Q: What does r²SCAN give for Mg<sub>2</sub>Sc<sub>2</sub>Ag<sub>3</sub> in R-3m?
A: The formation energy is -0.17 eV per atom.

Task: estimate the MACE-MPA-0 (machine-learned potential) result for ordered Ba<sub>0.2</sub>Sr<sub>0.6</sub>Ca<sub>0.2</sub>Te in Cm.
Answer: formation energy -1.75 eV per atom